Computed values

1. epsilon-InSe, shear strain of +1.12% between the [1-100] and [0001] directions: r2SCAN+D3(BJ) lowest q = 0 optical phonon frequency ν_opt (minus sign if imaginary) 17.34 cm⁻¹
2. ScTiP2 in R-3m, at 20 GPa: MACE-MPA-0 (machine-learned potential) lowest q = 0 optical phonon frequency ν_opt (minus sign if imaginary) 248.2 cm⁻¹
3. Al2 In1 Li3 S6 in I-4: GGA-PBEsol lowest q = 0 optical phonon frequency ν_opt (minus sign if imaginary) 58.03 cm⁻¹, average ε∞ 4.663, mean long-wavelength refractive index 2.159, extraordinary minus ordinary refractive index 0.053
4. Al1 In5 P4 Sb2 in P3m1, uniaxially strained by +0.75% along [1-100]: GAM lowest q = 0 optical phonon frequency ν_opt (minus sign if imaginary) 25.96 cm⁻¹
5. C2 In1 K1 O6 in R-3, +1.6% equibiaxial strain in (0001), other strain components zero: GGA-PBEsol lowest q = 0 optical phonon frequency ν_opt (minus sign if imaginary) 102.3 cm⁻¹, average ε∞ 2.777, mean long-wavelength refractive index 1.667, extraordinary minus ordinary refractive index -0.268
6. Nb2 Ta4 W3 in P-3m1: r2SCAN meta-GGA lowest q = 0 optical phonon frequency ν_opt (minus sign if imaginary) 92.41 cm⁻¹
7. Al1 Hg3 La1 in I4mm, ε_biax = -0.5% in the (001) plane: SevenNet-l3i5 (machine-learned potential) lowest q = 0 optical phonon frequency ν_opt (minus sign if imaginary) 20.01 cm⁻¹
8. NbAu2 in P6/mmm: optB86b-vdW lowest q = 0 optical phonon frequency ν_opt (minus sign if imaginary) 54.58 cm⁻¹